| formula | symmetry | case | method | remark | result | lab value |
|---|---|---|---|---|---|---|
| alpha-BiLi | - | - | MACE-MPA-0 (machine-learned potential) | - | average volume per atom 24.1 Å^3/atom | - |
| TiVO4 | P2 | - | RPBE | - | DOS near E_F (about ±0.4 eV) 0.299 states/eV per atom; max. atomic spin moment m_s 0.708 Bohr magnetons | - |
| Ga2InP3 | Imm2, No. 44 | at a pressure of 4 GPa | PBEsol | - | average volume per atom 20.7 Å^3/atom | - |
| copper aluminum telluride | I-42d, No. 122 | -1.2% [110] uniaxial strain | PBE | - | unit-cell edge length a 6.055 Å; cell length c 12.19 Å; mass density 5.140 g/cm³; average nearest-neighbour interatomic distance 2.609 Å; shortest center-to-vertex distance in the Al coordination polyhedron 2.656 Å; maximum first-shell bond length around aluminum 2.663 Å | unstrained CuAlTe2 (chalcopyrite, I-42d): a = 5.976, c = 11.8 Å (298 K), density = 5.5 g/cm³ |
| ordered Sc0.5In0.5N | R-3m, No. 166 | -3% [0001] uniaxial strain | PBE | - | electron effective mass 0.45 m_0 | - |
| Ba3P | P63/mcm | at 2 GPa | MACE-MPA-0 (machine-learned potential) | - | average volume per atom 47.6 Å^3/atom | - |
| Sn2Zn3Pt3 | Pmm2, No. 25 | - | PET-OMat-S (machine-learned potential) | - | compression modulus 91 GPa | - |
| PtCo3GeSi3 | R3, No. 146 | under biaxial strain of -2.4% in the (0001) plane | PBE | doubtful | total energy per atom referenced to zero strain 13.94 meV per atom | - |
| wurtzite aluminum arsenide | P63mc, No. 186 | - | r²SCAN+D4 | - | orientationally averaged effective hole mass (harmonic average) 0.334 m_0 | - |
| BaAg2S2 | P-3m1 | +1.5% biaxial strain in the (10-10) plane | MACE-MPA-0 (machine-learned potential) | - | total energy per atom referenced to zero strain 3.059 meV per atom; avg. in-plane stress (+ = tension) 1.304 GPa | - |
| magnesium germanium nitride | R-3m, No. 166 | - | PBE | - | electron effective mass 0.40 m_0 | - |
| TlI3 | I4/mmm | - | vdW-DF | - | formation energy -0.69 eV per atom | - |